Tl2WO4 (C2, no. 5) by DD-r²SCANH with spin-orbit coupling → excess of the least direct gap over the band gap by DD-r2SCANH 0.22 eV
aragonite-type LaBO3(011) slab by r2SCAN → surface energy 0.82 J/m²
MnUO4 (Imma) by r²SCAN+U → net magnetic moment 0.83 μB per atom
Ba27O26Te (Fm-3m) by PBE0 → volume 21.9 Å³ per atom
monoclinic MoO2 (P21/c) by r²SCAN+rVV10 → formation energy -2.16 eV per atom [experiment: formation enthalpy -588.9 kJ/mol, or -2.035 eV/atom (298 K)]
AsS3 (R-3c, no. 167) by r²SCAN+rVV10, without spin-orbit coupling, at 300 K → density-of-states mass of the electrons 2.29 mₑ, density-of-states mass of the holes 3.87 mₑ
TaW2C (P4/nmm, no. 129) by r2SCAN → shear modulus 162 GPa, Young's modulus 415 GPa
AlSbO4 (P-421m, no. 113) by the study of doping limits (r²SCAN, against HSE06's band edges) → n-type doping limit below the conduction-band bottom 0.23 eV
Zn2PdO3 (P42/mmc) by HSE06 → net magnetic moment 0.00 μB per atom
TmAuS2 (R-3m, no. 166) by HSE06 with spin-orbit coupling where it matters, at 300 K (remark: without spin-orbit coupling) → density-of-states mass of the holes in HSE06 0.89 mₑ
Pb2Mn3O8 (R-3m, no. 166) by r²SCAN+U+rVV10 → density 6.76 g/cm³, energy above competing phases 48 meV/atom
GaAl3Te6 (P21, no. 4) by r²SCAN+rVV10 → formation energy -0.48 eV per atom
Sc12Ga3SbO24 (R3) by HSE06 → net magnetic moment 0.00 μB per atom
W3Mo2N6 (P63/mcm, no. 193) by r2SCAN → shear modulus 199 GPa, Young's modulus 494 GPa
ZnAlAsTe (R3m, no. 160) by HSE06+D3 → calculated least direct gap 2.09 eV, density 4.98 g/cm³
V2O5 (P63/m, no. 176) by r²SCAN+D4 → net magnetic moment 0.00 μB per atom
CaAcSi2 (Amm2, no. 38) by r2SCAN → bulk modulus 58 GPa
inverse Heusler Fe2CoSi by r2SCAN → shear modulus 111 GPa, Young's modulus 285 GPa
MnNbO5 (P4/n) by r²SCAN+rVV10 → net magnetic moment 0.00 μB per atom
Ce3Pd4H12 (Im-3m) by r2SCAN (remark: the magnetic order is undecided) → largest atomic moment 0.97 μB, magnetisation 0.00 T, size of the spin polarisation at Fermi level 0.00 %
Hf3AgB4Bi2 (P-6m2) by PBEsol → volume 15.8 Å³ per atom
GaWO3(OH)3 (P63, no. 173) by r²SCAN+rVV10 → volume 10.6 Å³ per atom
CsC9(0001) slab (P63/mmc, no. 194) by RPBE → adsorption energy of O by RPBE 1.36 eV
CdZnS2 (Pmn21, no. 31) by r²SCAN+rVV10 → formation energy -0.86 eV per atom